Q: What does PBEsol give for the (010) surface of Ge2Sb2SeTe4 (space group Cm) (5.9 Å film)?
A: The surface energy σ is 0.16 J m-2.

Task: estimate the HSE06 result for the (10$\bar{1}$1) face of rhombohedral Co$_{6}$Nb$_{4}$Ta$_{3}$ (space group R$\bar{3}$m) (slab thickness = 12.6 Å) (remark: doubtful: it includes the strain energy of another functional's geometry).
Answer: surface energy σ 3.12 J m-2

Task: estimate the r2SCAN+rVV10+SOC result for the (11$\bar{2}$0) face of rhombohedral AuHfN (space group R$\bar{3}$m) (slab thickness = 10.5 Å) (remark: doubtful: it includes the strain energy of another functional's geometry).
Answer: surface energy σ 1.78 J m-2

Task: estimate the PET-OMat-S (machine-learned potential) result for the (110) face of cubic AlMn$_{2}$Mo (space group Fm$\bar{3}$m) (slab thickness = 4.1 Å).
Answer: surface energy σ 2.16 J m-2

Q: What does BEEF-vdW give for the (100) face of tetragonal VTi$_{2}$Ge$_{2}$ (space group P4/mbm) (slab thickness = 13.1 Å) (remark: doubtful: it includes the strain energy of another functional's geometry)?
A: The surface energy σ is 2.21 J m-2.

Task: estimate the LDA result for the (010) face of monoclinic Zn$_{3}$SeTe$_{2}$ (space group Cc) (slab thickness = 6.3 Å) (remark: doubtful: it includes the strain energy of another functional's geometry).
Answer: surface energy σ 0.46 J m-2

Q: What does r2SCAN+D3(BJ)-ATM+SOC give for the (101) face of tetragonal Ga$_{4}$V$_{2}$Hf (space group I4/mmm) (slab thickness = 8.0 Å) (remark: doubtful: it includes the strain energy of another functional's geometry)?
A: The surface energy σ is 1.85 J m-2.

Q: What does r2SCAN give for the (010) face of orthorhombic MoTa$_{2}$Zr$_{2}$C$_{5}$ (space group Imm2) (slab thickness = 4.5 Å)?
A: The surface energy σ is 1.63 J m-2.

Task: estimate the HSE06 result for the (001) face of monoclinic barium titanate (space group C2/m) (slab thickness = 18.1 Å).
Answer: surface energy σ 0.65 J m-2

Task: estimate the SOGGA result for the (010) face of orthorhombic In$_{5}$ZnLa$_{6}$ (space group Cmmm) (slab thickness = 16.4 Å) (remark: doubtful: it includes the strain energy of another functional's geometry).
Answer: surface energy σ 0.89 J m-2

Task: estimate the PBEsol result for the (100) face of tetragonal AuRh$_{2}$Y$_{2}$ (space group P4/mbm) (slab thickness = 7.1 Å).
Answer: surface energy σ 1.61 J m-2

Task: estimate the r2SCAN result for the (11$\bar{2}$0) face of rhombohedral ZnHg$_{3}$Se$_{2}$Te$_{2}$ (space group R3m) (slab thickness = 6.6 Å).
Answer: surface energy σ 0.16 J m-2

Task: estimate the optB86b-vdW result for the (11$\bar{2}$0) face of rhombohedral Sc$_{3}$S$_{2}$ (space group R$\bar{3}$m) (slab thickness = 7.1 Å) (remark: doubtful: it includes the strain energy of another functional's geometry).
Answer: surface energy σ 1.35 J m-2

Task: estimate the EAM (force field) result for the (11$\bar{2}$0) face of rhombohedral Al$_{2}$Mo$_{4}$WTa (space group R$\bar{3}$m) (slab thickness = 4.4 Å).
Answer: surface energy σ 1.64 J m-2

Q: What does HSE06 give for the (110) surface of Mg2AuSn (space group P4/mmm) (6.9 Å film) (remark: doubtful: it includes the strain energy of another functional's geometry)?
A: The surface energy σ is 0.69 J m-2.

Task: estimate the LDA result for the (111) face of L12 Cu$_{3}$Ag (slab thickness = 8.6 Å) (remark: doubtful: it includes the strain energy of another functional's geometry).
Answer: surface energy σ 1.49 J m-2

Task: estimate the r2SCAN result for the (100) face of tetragonal PuSbTe (space group P4/nmm) (slab thickness = 6.4 Å) (remark: doubtful: it includes the strain energy of another functional's geometry).
Answer: surface energy σ 0.88 J m-2

Task: estimate the SevenNet-l3i5 (machine-learned potential) result for the (100) face of monoclinic SnSrS$_{2}$ (space group P2$_{1}$/m) (slab thickness = 4.2 Å).
Answer: surface energy σ 0.38 J m-2

Q: What does mBEEF give for the (110) face of tetragonal TiTe$_{4}$ (space group P4/mcc) (slab thickness = 18.2 Å) (remark: doubtful: it includes the strain energy of another functional's geometry)?
A: The surface energy σ is 0.13 J m-2.

Task: estimate the WC result for the (11$\bar{2}$0) face of rhombohedral ordered MgS$_{0.5}$Te$_{0.5}$ (space group R3m) (slab thickness = 8.5 Å) (remark: doubtful: it includes the strain energy of another functional's geometry).
Answer: surface energy σ 0.41 J m-2

Q: What does PBEsol give for the (010) surface of SrTeF6 (space group C2/m) (9.5 Å film)?
A: The surface energy σ is 0.41 J m-2.

Task: estimate the GAM result for the (11$\bar{2}$0) face of trigonal NiPdK$_{2}$H$_{6}$ (space group P$\bar{3}$m1) (slab thickness = 5.6 Å) (remark: doubtful: it includes the strain energy of another functional's geometry).
Answer: surface energy σ 0.30 J m-2

Task: estimate the PBEsol result for the (001) face of orthorhombic indium diiodide (space group Pnna) (slab thickness = 5.5 Å).
Answer: surface energy σ 0.04 J m-2

Task: estimate the LDA result for the (11-20) surface of KLiS (space group P63/mmc) (4.2 Å film) (remark: doubtful: it includes the strain energy of another functional's geometry).
Answer: surface energy σ 0.49 J m-2